First-principles data

Crystal & System & Theory & Remark & Defect level (+1/0) above EV of 4H-SiC [eV] & +1/0 ionization level below the CBM of 4H-SiC [eV] & +1/0 CTL referenced to the VBM of amorphous SiO2 [eV] & Thermodynamic transition level (+1/0), energy below the conduction band minimum of amorphous SiO2 [eV] & Defect level (0/-1) above EV of 4H-SiC [eV] & 0/-1 ionization level below the CBM of 4H-SiC [eV] \\
\hline
C-for-Si substitution in the near-interface region of SiO2 on polar-oriented 4H-SiC & 1.4 Å into the 4H-SiC from interface 2, the C face, (000-1), of 4H-SiC against SiO2, at a site bonded to 4 C & hybrid DFT (HSE06) & one site in one model; one charge is only metastable; this method missed its lab check & -0.06 & 3.20 & 2.30 & 5.17 & 3.63 & -0.50 \\